Compound, System, Functional, Remark, Magnitude of the difference between its faces' vacuum levels [eV]
a free-standing (-111) film of 5 cation layers cut from monoclinic (P21/c) HfO2, with 1 HF taken up on each face per 44 Å² cell, LDA on r2SCAN+rVV10 geometries, not checked against measurements; sensitive to the arrangement of H, 0.00